Formula & Case & Functional & Remark & Result \\
\hline
amorphous phase of In-Ga-Zn-O with 1:3:6 cation stoichiometry & Ga atom (neighbours O at 1.86, 1.86, 1.87 and 1.90 Å; nearest metal Zn at 2.76 Å; 1.98 Å from the defect) at an O vacancy (charge +2; the missing O was bonded to 2 Ga and 1 Zn; nearest metals Ga at 2.0 Å, Zn at 2.5 Å, Zn at 3.1 Å, Ga at 3.2 Å and Zn at 3.4 Å) & r2SCAN ΔSCF & not checked against measurements; a learned potential made the glass; includes a lasting rearrangement of the glass; without the cell's charged background, about 0.2 eV higher per unit of positive charge & Ga 2p core-level binding energy shift relative to the Ga average in the defect-free film 0.59 eV \\
amorphous Ga-Zn mixed oxide with a molar Ga-to-Zn ratio of 2:1 & Ga atom (neighbours O at 1.80, 1.83 and 1.91 Å; H at 1.68 Å; nearest metal Ga at 2.71 Å; 1.68 Å from the defect) at an O vacancy holding one H (charge +1; as H on metal; the missing O was bonded to 3 Ga; nearest metals Ga at 1.6 Å, Ga at 2.2 Å, Ga at 2.7 Å, Zn at 3.2 Å and Ga at 3.5 Å) & HSE06 ΔSCF on r2SCAN geometries & not checked against measurements; a learned potential made the glass; without the cell's charged background, about 0.2 eV higher per unit of positive charge & Ga 2p core-level binding energy shift relative to the Ga average in the defect-free film 0.38 eV \\
hexagonal gallium nitride & Li substitutional on Ga adjacent to an O substitutional on N, charge -1, atom: Ga with 3 N at 1.92 to 1.93 Å and 1 O at 1.95 Å, 2.0 Å from the defect & r2SCAN ΔSCF & such values missed their lab check, which had only other elements & Ga 2p core-level binding energy shift from the defect-free crystal 0.07 eV; initial-state component of the gallium 2p XPS chemical shift, referenced to the defect-free host -0.03 eV; final-state contribution to the Ga 2p core-level shift relative to the perfect crystal 0.10 eV \\
Al$_{2}$O$_{3}$/GaN(0001) & Ga atom (bonded to 1 O at 1.91 Å and 3 N at 1.93 to 1.94 Å; bonded to the added O; 1.7 Å into the GaN from the interface at the N face (000-1) of GaN) at an N dangling bond (backed by three Ga) with O in place of the N (charge 0; 1.2 Å into the GaN from the interface at the N face (000-1) of GaN) in a stack & PBEsol ΔSCF on HSE06 geometries & atoms' shifts narrowly missed their lab check; one small model of the interface; the glass has partly ordered & defect-induced shift in the Ga 2p binding energy of the same atom 0.17 eV; initial-state contribution to the Ga 2p core-level shift relative to the same atom without the defect 0.07 eV; Ga 2p chemical shift due to final-state effects, relative to the same atom in the defect-free system 0.10 eV \\
amorphous phase of In-Ga-Zn-O with 5:1:6 cation stoichiometry & Ga atom (neighbours O at 1.82, 1.85, 1.86 and 1.87 Å; nearest metal Zn at 2.94 Å), quenched sample no. 7, free of defects & HSE06 ΔSCF on r2SCAN geometries & not checked against measurements; a learned potential made the glass & Ga 2p core-level binding energy shift relative to the Ga average in the defect-free film -0.09 eV \\
amorphous phase of In-Ga-Zn-O with 2:3:1 cation stoichiometry & Ga atom (neighbours O at 1.82, 1.83, 1.85 and 1.93 Å; nearest metal In at 3.03 Å; 2.91 Å from the defect) at interstitial H (charge +1; as a hydroxyl; nearest metals Ga at 2.4 Å, Ga at 2.5 Å, Ga at 2.9 Å, Ga at 2.9 Å and In at 3.4 Å) & HSE06 ΔSCF on r2SCAN geometries & not checked against measurements; a learned potential made the glass; without the cell's charged background, about 0.2 eV higher per unit of positive charge & Ga 2p core-level binding energy shift relative to the Ga average in the defect-free film 0.15 eV \\
amorphous phase of In-Ga-Zn-O with 5:1:3 cation stoichiometry & Ga atom (neighbours O at 1.81, 1.87, 1.87, 2.01 and 2.20 Å; nearest metal Zn at 2.82 Å), quenched sample no. 6, free of defects & LAK ΔSCF on r2SCAN geometries & not checked against measurements; a learned potential made the glass & Ga 2p core-level binding energy shift relative to the Ga average in the defect-free film -0.13 eV \\
amorphous phase of In-Ga-Zn-O with 1:3:2 cation stoichiometry & Ga atom (with a share of the trapped electrons; neighbours O at 1.87, 1.88 and 1.92 Å; nearest metal Ga at 2.39 Å; 1.69 Å from the defect) at an O vacancy (charge 0; the missing O was bonded to 2 Ga and 1 Zn; nearest metals Ga at 1.7 Å, Ga at 1.7 Å, Zn at 2.8 Å, Ga at 3.2 Å and Ga at 3.3 Å) & HSE06 ΔSCF on r2SCAN geometries & not checked against measurements; a learned potential made the glass & Ga 2p core-level binding energy shift relative to the Ga average in the defect-free film -0.21 eV \\